DFT results

[HSE03] Ag2CdSiS3Te (Cm), +0.8% biaxial strain in the (001) plane: computed E_gap = 1.32 eV
[GGA-PBEsol] Sn4HgSeTe4 (I4mm), +1.5% shear strain between [110] and [001]: computed E_gap = 0.00 eV
[r2SCANh] monoclinic ordered K0.5Rb0.5CdIrCl6 (C2, monoclinic), +2% uniaxial strain along [100], other dimensions held: computed E_gap = 3.46 eV
[MS-B86bl] rhombohedral In2PbFeCl6 (R-3, rhombohedral): computed E_gap = 0.00 eV
[HSE06+D3(BJ)] monoclinic PdGeS4 (P2/m, monoclinic), on the lattice of PdGeSe4: computed E_gap = 1.01 eV
[r²SCAN] tetragonal Ta2Ge (I4/mmm, tetragonal), on the lattice of Ta2Sn: computed E_gap = 0.00 eV [experiment: unstrained Ta2Ge (phase not stated): band gap = 0 eV (a metal, no gap)]
[HSE] orthorhombic Zr2In (Cmcm, orthorhombic), on the lattice of Ti2In: computed E_gap = 0.00 eV
[M06-SX] tetragonal Fe2PtNiN (P4/mmm, tetragonal), at 10 GPa: computed E_gap = 0.00 eV